PET-OMAD-S+D3(BJ) (machine-learned potential) gives WMoSe4 in Pmmn (-3% uniaxial strain along [001]) a volume of 18.4 Å³ per atom.